r²SCAN run on Si dangling bond (backed by two O and one Ge) with P in place of the Si near the interface of SiO2 on Ge(001), 1.1 Å into the amorphous SiO2 from interface 2 (remark: one site in one model; not checked against measurements) finished: passivation reaction energy (negative if exothermic) exchanging atoms with black P and Si (Fermi level at mid-gap of Ge) = 1.31 eV
HSE06 run on Si dangling bond (backed by two O and one Si) with P in place of the Si near the interface of SiO2 on Si(110), 1.4 Å into the amorphous SiO2 from interface 1 (remark: one site in one model; not checked against measurements) finished: passivation reaction energy (negative if exothermic) exchanging atoms with black P and Si (Fermi level at mid-gap of Si) = 0.54 eV